Computed values

Q: What does r2SCANh give for wurtzite gallium nitride in P6_3mc, No. 186?
A: The calculated least direct gap is 3.13 eV, the calculated band gap with spin-orbit coupling is 3.12 eV, the density is 6.16 g/cm³ and the energy above competing phases is -668 meV/atom.
Experiment gives it a band gap of 3.4 eV (hexagonal), a band gap of 3.39 eV (2H, direct) and a density of 6.1 g/cm³ (hexagonal, 293 K).

Task: estimate the r2SCAN result for BaTa2O6 in P-31m.
Answer: calculated least direct gap 4.98 eV
As measured, BaTa2O6 (tetragonal, P4/mbm) has a band gap of 3.8 eV.